Calculated properties

Calculations on W incorporated on the C sublattice (W_C) in 4H-silicon carbide (4H structure, orientationally averaged, neutral defect, tungsten relaxed away from the hexagonal carbon site, resembling an interstitial-vacancy complex) with PBEsol (partly with r2SCAN force constants) + T-matrix and Boltzmann transport (remark: the same calculation in r2SCAN missed its lab check; rough, as it's largely extrapolated to long waves; from a small supercell, whose images affect the defect strongly) yield a lattice thermal conductivity (LTC) with 1 × 10^21 defects/cm^3 at T = 300 K of 28.2 W/mK.